Computed values

formula; space group; case; method; remark; result
V3In; Pm-3n; -; MACE-MPA-0 (machine-learned potential); doubtful: the cell is unstable against strain in DFT; "Hill-averaged shear modulus GH 31.74 GPa; Hill-averaged Young's modulus 88.95 GPa; second-order elastic constant C11 187.4 GPa; second-order elastic constant C12 131.4 GPa; second-order elastic constant C44 34.51 GPa; νH 0.401"
ordered Cd0.5Hg0.5S; I-42d; -; r²SCAN; -; calculated minimum vertical band gap 0.641 eV
Pb2SnBr6; R-3m; at 3 GPa; rVV10; -; atomic volume 31.6 Å^3/atom
Ag3AlGa2O6; C2/m; -1% strain applied along the [001] axis; HSE06; -; calculated band gap 2.37 eV
Hg3Cu; Pm-3m; -; HSE06; -; calculated band gap 0.00 eV
MgB2SeS3; Cm; -; r2SCAN+D3(BJ)-ATM; -; harmonic average of the effective mass of holes over crystal directions 0.591 m0
Na2CrSnI6; R3; -; LDA; -; atomic volume 33.7 Å^3/atom
Lu2BiSbO6; R3; -; GAM; -; "average high-frequency dielectric constant 4.110; orientationally averaged refractive index in the long-wavelength limit 2.027; double refraction (ne − no) -0.057"